monoclinic TiMnAu4 (C2/m, no. 12); optPBE-vdW; density of states within about 0.2 eV of the Fermi level 0.541 states/eV per atom; spin polarisation near the Fermi level 24.61 %; largest spin moment on one atom 3.965 μB
hexagonal Ru5Al3 (P-6m2, no. 187); DFT-PBEsol; density of states within about 0.2 eV of the Fermi level 0.704 states/eV per atom
2H-tantalum disulphide, (0001) in-plane biaxial strain of +3%, no out-of-plane cell relaxation; r2SCAN+D3(BJ); density of states within about 0.2 eV of the Fermi level 0.856 states/eV per atom; energy relative to the unstrained cell 28.94 meV/atom; mean in-plane stress, positive in tension 7.609 GPa
rhombohedral Ge3Sn6C (R3m, no. 160), under 3 GPa; DFT-HSE06; density of states within about 0.2 eV of the Fermi level 0.104 states/eV per atom
hexagonal AuCu (P-6m2, no. 187); DFT-PBEsol; density of states within about 0.2 eV of the Fermi level 0.301 states/eV per atom; mean Fermi velocity 11.08 10⁵ m/s; shear modulus (Hill average) 38.57 GPa; Young's modulus (Hill average) 107.5 GPa; elastic constant C11 207.8 GPa; elastic constant C12 160.6 GPa; vs measured: AuCu (fcc, Fm-3m): Young's modulus = 102.97 GPa (polycrystal)
rhombohedral SrNiAuCd (R3m, no. 160), under biaxial strain of +4.5% in the (11-20) plane; DFT-PBEsol; density of states within about 0.2 eV of the Fermi level 0.478 states/eV per atom; mean Fermi velocity 5.206 10⁵ m/s; mean in-plane stress, positive in tension 2.902 GPa
cubic Co2NiGa (F-43m, no. 216); r2SCAN+rVV10; density of states within about 0.2 eV of the Fermi level 1.134 states/eV per atom; mean Fermi velocity 2.762 10⁵ m/s; spin polarisation near the Fermi level -71.26 %; largest spin moment on one atom 2.048 μB
orthorhombic Y2HfTi3Ir4 (C222, no. 21), +1.6% axial strain in the [100] direction; DFT-r2SCAN; density of states within about 0.2 eV of the Fermi level 0.935 states/eV per atom; energy relative to the unstrained cell 1.980 meV/atom; uniaxial stress, positive in tension 2.112 GPa
trigonal MnNi3Ga2 (P-3m1, no. 164); WC; density of states within about 0.2 eV of the Fermi level 0.591 states/eV per atom; spin polarisation near the Fermi level -24.18 %; largest spin moment on one atom 3.321 μB
YTiRu2 (P4/mmm); DFT-r2SCAN; density of states within about 0.2 eV of the Fermi level 0.428 states/eV per atom; mean Fermi velocity 6.534 10⁵ m/s; Drude plasma energy (mean over directions) 5.706 eV; Drude plasma energy (in the basal plane) 5.819 eV; Drude plasma energy (along c) 5.473 eV; resistivity times mean free path, ρλ (mean over directions) 11.30 10⁻¹⁶ Ω m²
hexagonal Ta2VC (P6_3/mmc, no. 194); rev-vdW-DF2; density of states within about 0.2 eV of the Fermi level 1.063 states/eV per atom
orthorhombic TiCu3 (Pmmn, no. 59); AM05; density of states within about 0.2 eV of the Fermi level 0.668 states/eV per atom
trigonal TiSnSeTe3 (P3m1, no. 156); MS1; density of states within about 0.2 eV of the Fermi level 0.520 states/eV per atom
tetragonal La2RuPd (P4/mmm, no. 123); HSE12s; density of states within about 0.2 eV of the Fermi level 0.266 states/eV per atom
Hf2AlN (Immm); DFT-PBEsol; density of states within about 0.2 eV of the Fermi level 0.525 states/eV per atom; mean Fermi velocity 4.291 10⁵ m/s; shear modulus (Hill average) 84.76 GPa; Young's modulus (Hill average) 215.1 GPa; Poisson's ratio (Hill average) 0.269; longitudinal speed of sound in a polycrystal 5.013 km/s
tetragonal MoCu2 (I4/mmm, no. 139); HSEsol; density of states within about 0.2 eV of the Fermi level 0.492 states/eV per atom; mean Fermi velocity 6.247 10⁵ m/s
trigonal TiMnTe4 (P-3m1, no. 164), +1.5% [11-20]/[0001] shear strain; DFT-HSE06; density of states within about 0.2 eV of the Fermi level 0.379 states/eV per atom; spin polarisation near the Fermi level 69.89 %; largest spin moment on one atom 3.984 μB
hexagonal scandium monosulphide (ScS) (P-6m2, no. 187); SOGGA; density of states within about 0.2 eV of the Fermi level 1.305 states/eV per atom; mean Fermi velocity 2.303 10⁵ m/s
Ca3GaO (Pm-3m), +1.6% biaxial strain in the (001) plane, other dimensions held; TM; density of states within about 0.2 eV of the Fermi level 0.677 states/eV per atom; energy relative to the unstrained cell 1.936 meV/atom; mean in-plane stress, positive in tension 1.615 GPa
anti-CdI2-type ditantalum carbide, (11-20) in-plane biaxial strain of +1.6%, no out-of-plane cell relaxation; SCAN+rVV10; density of states within about 0.2 eV of the Fermi level 0.234 states/eV per atom; energy relative to the unstrained cell 13.93 meV/atom; mean in-plane stress, positive in tension 9.977 GPa
hexagonal RuRh (P-6m2, no. 187); DFT-HSE06; density of states within about 0.2 eV of the Fermi level 0.797 states/eV per atom; mean Fermi velocity 6.165 10⁵ m/s
HfTi3Zr4N2 (Fmmm); DFT-r2SCAN; density of states within about 0.2 eV of the Fermi level 0.867 states/eV per atom
cubic BaAl2 (Fd-3m, no. 227); DFT-HSE06; density of states within about 0.2 eV of the Fermi level 0.408 states/eV per atom
orthorhombic Y2PtCu (Amm2, no. 38); DFT-HSE06; density of states within about 0.2 eV of the Fermi level 0.484 states/eV per atom; mean Fermi velocity 5.064 10⁵ m/s